TASK gives pyrochlore La₂Ce₂O₇ a calculated E_g,dir^TASK − E_g,fund^TASK of 0.00 eV.
TASK predicts that As2 In2 Sr1 in R3̄m has a calculated E_g,dir^TASK − E_g,fund^TASK of 0.00 eV.
TASK gives In1 Sb1 Si1 in Imm2 a calculated E_g,dir^TASK − E_g,fund^TASK of 0.12 eV.
TASK gives Be2 Se3 Zn1 in Imm2 a calculated E_g,dir^TASK − E_g,fund^TASK of 0.17 eV.
TASK predicts that Be1 Li2 S4 Si1 in I4̄ has a calculated E_g,dir^TASK − E_g,fund^TASK of 0.00 eV.
TASK predicts that Ag1 Al1 Cd2 Te4 in I4̄2m has a calculated E_g,dir^TASK − E_g,fund^TASK of 0.00 eV.
TASK predicts that Ge2 O6 Zr1 in P4₂/mnm has a calculated E_g,dir^TASK − E_g,fund^TASK of 0.00 eV.
TASK predicts that Ba4 Nb2 O9 in P6₃/m has a calculated E_g,dir^TASK − E_g,fund^TASK of 0.00 eV.